Q: What does ωB97M-V/C-PCM//B3LYP-D4 give for Si-H scission by HF2⁻ (aq., Si(SiH3)(SnH3)(OH)-H cluster for SiGeSn) (associative attack at 1 molar etchant, with 3 more water molecules included explicitly) (remark: this method missed its lab check)?
A: The Gibbs energy barrier at 25 °C (largest rise from the reactants or any minimum reached first) is 58.7 kJ/mol and the log10 of the Eyring rate per bond in s⁻¹ (25 °C, 1 mol/L of etchant) is 2.5.

Q: What does HSE06 on r2SCAN geometries give for a Zn atom (bonded to 4 O; 3.35 Å from the defect) at an O vacancy holding one H (charge -1; as H on metal; the missing O was bonded to 3 Ga; nearest metals Ga at 1.5 Å, Ga at 1.5 Å, Ga at 1.8 Å, Ga at 3.3 Å and Ga at 3.5 Å) in amorphous Ga-Zn oxide (Ga:Zn = 5:1) (remark: such values missed their lab check; a learned potential made the glass; metals trap two of the electrons)?
A: The quadrupole coupling C_Q of ⁶⁷Zn is 13.5 MHz.

Task: estimate the PBEsol ΔSCF on r2SCAN+rVV10 geometries result for an O atom (in C4H10AlO; bonded to C and Al, and to Cu of the surface) of the adsorbed product of the step AlMe2(OiPr) → AlMe(OiPr)* + Me* on bare (111)-oriented copper surface (coverage = 1.14/nm2) (remark: its lab check passed, but had no case like this; the product may have lower forms).
Answer: core-level O 1s binding energy (from the Fermi level, calibrated to one measured line) 531.18 eV

Q: What does LDA give for tetragonal (P42/nmc) ZrO2 with Se on 3.12% of the anion sites (stress-free, Zr32O62Se2 cell) (remark: not checked against measurements; the tetragonal cell is distorted, and is tetragonal only on average; the cell is held, and may deform if free)?
A: The mean optical permittivity is 5.83.

Task: estimate the PBEsol + harmonic transition-state theory on rescaled r2SCAN geometries and vibrations result for Br migration by the interstitial mechanism in TiAl (space group P4/mmm) (in the fastest direction, along [001], under 1 bar each of HBr and H2, as if the solution stayed dilute and no compound formed) (remark: not checked against measurements; run without spin, though r2SCAN would give the crystal moments).
Answer: log10 of the permeability in atoms/(m s) (100 °C) -57.5, log10 of the permeability in atoms/(m s) (400 °C) -24.1 and log10 of the permeability in atoms/(m s) (800 °C) -8.5

Task: estimate the r2SCAN on HSE06 geometries result for Au replacing Al (AuAl) in wurtzite AlN (charge 0, spin 1, about C1 symmetry, nucleus: N with 3 Al at 1.83 to 1.88 Å and 1 Au at 2.12 Å, 2.12 Å from the atom with the most spin).
Answer: quadrupole coupling eQVzz/h of ¹⁴N 2.61 MHz and net spin on the atom (in its Voronoi cell) 0.207 electrons

Q: What does rev-vdW-DF2 give for NO on Al/Cu-terminated θ-CuAl2(101) (remark: this method missed its lab check on binding energies)?
A: The harmonic free energy of adsorption at 10 Pa (200 °C) is -1.85 eV, the harmonic free energy of adsorption at 10 Pa (300 °C) is -1.59 eV and the harmonic free energy of adsorption at 10 Pa (400 °C) is -1.34 eV.

Task: estimate the r2SCAN molecular dynamics result for the recoil ejection of MgF from the surface of (100) surface of MgO, initially bare, where 11.4 O per nm² are each replaced by 2 F (13.8 eV outward recoil normal to the surface applied to all of MgF including shared ligands, one trajectory, 4 Mg-F and 1 F-Mg bonds to the surface, Mg 0.45 Å below the highest atom, A = 1.41 nm², T = 0 K).
Answer: gain in potential energy (at 60.04 fs) 7.69 eV, gain in potential energy (at 74.71 fs) 8.71 eV, gain in potential energy (at 90.9 fs) 9.35 eV and gain in potential energy (at 110.11 fs) 9.69 eV

Task: estimate the LAK on r2SCAN geometries result for an In atom (bonded to 6 O at 2.09 to 2.65 Å) in amorphous In-Ga oxide (In:Ga = 2:1) (defect-free, quenched sample 3) (remark: such values missed their lab check, which had only other elements; a learned potential made the glass).
Answer: quadrupole coupling C_Q of ¹¹⁵In -182 MHz

Task: estimate the transition-state theory with Eckart tunneling on ωB97M-V//ωB97X-D3(BJ) result for the gas-phase abstraction reaction of H atoms with W(CH3)6 to give W(CH2)(CH3)5 and H2 (remark: not checked against measurements).
Answer: log10 of the rate constant in cm³ molecule⁻¹ s⁻¹ (100 °C, high-pressure limit) -13.6, log10 of the rate constant in cm³ molecule⁻¹ s⁻¹ (200 °C, high-pressure limit) -13.0, log10 of the rate constant in cm³ molecule⁻¹ s⁻¹ (300 °C, high-pressure limit) -12.5 and log10 of the rate constant in cm³ molecule⁻¹ s⁻¹ (400 °C, high-pressure limit) -12.2

Q: What does HSE06 on r2SCAN+rVV10 geometries give for wurtzite BeO with Mg on 25% of the cation sites (stress-free, one quasi-random Be36Mg12O48 cell) (remark: this method missed its lab check)?
A: The computed band gap (counting any defect levels) is 7.56 eV.

Task: estimate the RPBE//r2SCAN+rVV10 result for the etch step (*Ge)2Ge(OH)2 + H2O(g) + NH3(g) → (*Ge)Ge(OH)3 + *GeH + NH3(g) (H2O breaking the Ge-Ge back bond, with NH3 as the proton's relay; once the site has reacted with 1 H2O) on Ge(111), with one H on each top Ge atom (1.25 nm² cell) (remark: r2SCAN+rVV10 missed its lab check on barriers; a higher saddle may lie on the way; the saddle covers only a later part of the step; the saddle covers only part of the step).
Answer: reverse barrier (from the adsorbed products) 1.14 eV